Calculated properties

Calculations on the band of the Si-Cl stretch of Cl bonded to Si (mixed with the motion of the slab's own bonds; the higher in wavenumber of 2 such; one mode per cell) on Si(100)-(2×1), with one Cl on each dimer atom (1.2 nm² cell) with DFT-PBEsol yield a harmonic frequency ω of 578 1/cm. With rev-vdW-DF2, we obtain for the band of the rock of NH2 bonded to two Si (one mode per cell) at the reacting site after the step N-H* + MoCl5 → N-MoCl4* + HCl on β-Si3N4(0001) with 6.0 NH2 and 6.0 NH per nm² (1.5 nm² cell) (remark: such values missed their lab check in r2SCAN+rVV10; the product may have lower forms; less sure, as it couples to atoms that were held) a harmonic frequency ω of 748 1/cm. Calculations on a pair made of substitutional carbon on the oxygen site and substitutional boron on the silicon site in α-quartz silicon dioxide (P3221) (charge 0, C1 symmetry, local vibrational mode: the highest of 3, mainly a stretch of O-B) with HSE06 at r²SCAN's lattice (remark: its lab check passed, but had no case like this) yield a harmonic frequency ω of 1403 1/cm. Calculations on a vacancy of Al next to interstitial H in wurtzite AlN (P63mc) (charge -2, Cs symmetry, local vibrational mode: the highest of 3, mainly a stretch of N-H) with RPBE at r²SCAN's lattice yield a harmonic frequency ω of 3173 1/cm. With RPBE at r²SCAN's lattice, we obtain for a pair made of an interstitial fluorine atom and substitutional boron on the carbon site in 4H-silicon carbide (4H polytype, charge 0, Cs symmetry, local vibrational mode: the highest of 2, shared by the defect's B and F) (remark: may lie within the host's longitudinal optical band) a harmonic frequency ω of 983 1/cm. With rev-vdW-DF2, we obtain for the band of the antisymmetric deformation of CH3 bonded to Si (6 modes per cell) at the reacting site after the step O-H* + SiMe3(NMe2) → O-SiMe3* + HNMe2 on amorphous Al2O3 with a surface OH density of 7.2 nm⁻² (computational cell 1.1 nm² in area) (remark: such values missed their lab check in r2SCAN+rVV10; one small patch, and a learned potential made the glass; the product may have lower forms) an intensity-weighted centroid of the harmonic frequencies of 1411 1/cm. With DFT (r2SCAN), we obtain for a pair made of an interstitial hydrogen atom and substitutional copper on the zinc site in zinc(II) oxide (ZnO) (charge +1, Cs symmetry, local vibrational mode: the 4th highest of 4, mostly of atoms other than the defect's H, in a phonon gap) (remark: its lab check passed, but had no case like this) a harmonic frequency ω of 342 1/cm, a wavenumber ν̃ in the harmonic approximation for ²H on the defect's H site of 331 1/cm and an ω_harm (¹⁶O→¹⁸O, one O at 0.97 Å from defect H) of 328 1/cm. With DFT-PBEsol, we obtain for the band of the scissor of NH2 bonded to two Hf (4 modes per cell) on aminated monoclinic HfO2(001), with 3.8 bridging NH2 and 3.8 bridging OH per nm² (computational cell 1.1 nm² in area) (remark: such values missed their lab check in r2SCAN+rVV10) an intensity-weighted centroid of the harmonic frequencies of 1489 1/cm. Calculations on the band of the Si-H stretch of SiH2 bonded to two Ge (4 modes per cell) at the reacting site before the step H* + H* → H2(g) (with both atoms from the first of two neighbouring top atoms that aren't dimerised (SiH-H and SiH-H); each site atom also has an outer H) on H-covered Ge(001)-2×1, with its top layer of Si (computational cell 2.6 nm² in area) with rev-vdW-DF2 yield an intensity-weighted centroid of the harmonic frequencies of 2095 1/cm.